DFT results

BaSrHfSnO6 (space group F-43m, cubic) was studied in HSE, where its computed direct band gap equals 5.91 eV.

Within HSE, CuZn3InS5 (space group P1, triclinic) is found to have a computed direct band gap of 2.18 eV.

Within HSE, Li2Ba2Se3 (space group R-3m, rhombohedral) is found to have a computed direct band gap of 3.40 eV.

Within HSE, CsCuS4 (space group P212121) is found to have a computed direct band gap of 2.88 eV and a computed Eg (with SOC) of 2.84 eV.

CsTmCdSe3 (space group Cmcm, orthorhombic) was studied in HSE (remark: 4f levels left out), where its computed direct band gap equals 3.15 eV and its computed Eg (with SOC) equals 3.02 eV.

Pb3ZrTi2O9 (space group Pmm2, orthorhombic) was studied in HSE, where its computed direct band gap equals 3.63 eV.

Within HSE06+D3, ZnBeC8O8N12H20Cl4 (space group P-1, triclinic) is found to have a computed direct band gap of 6.09 eV, a calculated density of 1.93 g/cc and a decomposition energy (negative if stable) of 44 meV/atom.

Within HSE, YTa7O19 (space group P-6c2, hexagonal) is found to have a computed direct band gap of 4.87 eV, a calculated density of 8.32 g/cc and a decomposition energy (negative if stable) of -4 meV/atom.

Within r²SCAN+rVV10, Pd2Se3 (space group Pmmn, orthorhombic) is found to have a computed direct band gap of 0.46 eV.

ordered Mg0.8Hg0.2S (space group I-4, tetragonal) was studied in HSE, where its computed direct band gap equals 3.42 eV and its computed Eg (with SOC) equals 3.39 eV.

Within HSE, CaSnSiO5 (space group C2/c, monoclinic) is found to have a computed direct band gap of 5.43 eV.

Pb15OsTe24 (space group P1, triclinic) was studied in HSE, where its computed direct band gap equals 0.79 eV.